DFT results

At the PBEsol + dilute-defect thermodynamics level, an Al vacancy defect in ZrAl3 (Pm-3m, No. 221) (remark: the same calculation in r2SCAN missed its lab check on diffusion in compounds) shows an effective (Arrhenius) formation energy at 300 °C (stoichiometric crystal) of 0.71 eV, an effective (Arrhenius) formation energy at 300 °C (0.2 at.% excess Al) of 0.96 eV and an effective (Arrhenius) formation energy at 300 °C (0.2 at.% excess Zr) of 0.49 eV.